Simulation summary

| crystal | space group | case | functional | E_f (5 nm NP, from slabs relaxed by MLIP, not DFT) [eV atom⁻¹] |
|---|---|---|---|---|
| La₂Ga₃ | Cmcm | - | PBEsol, with faces that a learned potential relaxed and DFT didn't | -0.460 |
| CaMgF4 | I41/a | - | r2SCAN, with faces that a learned potential relaxed and DFT didn't | -3.917 |
| Ca2IrGaC6 | P-6m2 | - | r2SCAN, with faces that a learned potential relaxed and DFT didn't | -0.143 |
| BaZrF6 | Cmme | - | r2SCAN, with faces that a learned potential relaxed and DFT didn't | -4.104 |
| LaNiSn₂ | Cmcm | - | r2SCAN, with faces that a learned potential relaxed and DFT didn't | -0.487 |
| Zr₂TlN | R3̄m | - | r2SCAN, with faces that a learned potential relaxed and DFT didn't | -0.846 |
| Ca₂CuGaC₆ | P6̄m2 | - | r2SCAN, with faces that a learned potential relaxed and DFT didn't | -0.058 |
| Ni₂AuSn₄ | R3̄m | - | r2SCAN, with faces that a learned potential relaxed and DFT didn't | -0.002 |
| Sc₄C₂PI | P6̄m2 | - | r2SCAN+rVV10, with faces that a learned potential relaxed and DFT didn't | -0.890 |
| Y₃S₂F₅ | R3̄m | - | r2SCAN, with faces that a learned potential relaxed and DFT didn't | -3.643 |
| delafossite YCuO₂ | R3̄m | - | r2SCAN, with faces that a learned potential relaxed and DFT didn't | -2.455 |
| Pt₂Ga₃ | P3̄m1 | face: (0 0 1) | r2SCAN, with faces that a learned potential relaxed and DFT didn't | -0.464 |
| RbNdO₂ | R3̄m | - | r2SCAN, with faces that a learned potential relaxed and DFT didn't | -2.704 |
| Hg₂Zr₅N₄ | P3̄m1 | - | r2SCAN, with faces that a learned potential relaxed and DFT didn't | -1.259 |
| Ca2ErH3 | P3m1 | face: (0 0 1) | r2SCAN, with faces that a learned potential relaxed and DFT didn't | -0.397 |
| La₂TeF₄ | R3̄m | - | r2SCAN, with faces that a learned potential relaxed and DFT didn't | -3.794 |